Computed values

Crystal; Theory; Remark; Site-to-site jump frequency per path along the easiest direction at 25 °C [s⁻¹]; Site-to-site jump frequency per path along the easiest direction at 100 °C [s⁻¹]; Site-to-site jump frequency per path along the easiest direction at 250 °C [s⁻¹]; Site-to-site jump frequency per path along the easiest direction at 400 °C [s⁻¹]
single molybdenum adatom on W(110) whose surface layer is a quarter Pt; transition-state theory on RPBE with r2SCAN+rVV10's prefactor; "not checked against measurements; the added element's arrangement is assumed"; 3.5e-08; 0.00036; 13; 4400